Ba1 Ca2 O1 P2 Sr1 (space group I4mm), [001] axis strained uniaxially by -1% by HSE06 => lowest optical phonon at the zone centre (negative if imaginary) 82.59 cm⁻¹
SrBe2As2 (space group I4/mmm) by HSE06 => volume 18.4 Å³/atom
Ba2CoIn (space group R3m) by HSE06 => lowest optical phonon at the zone centre (negative if imaginary) 32.87 cm⁻¹
Ag1 W5 (space group Cmmm), under biaxial strain of -1% in the (001) plane by r²SCAN => longest distance from W to its first shell of neighbours 3.227 Å, strain normal to the (001) plane 0.903 %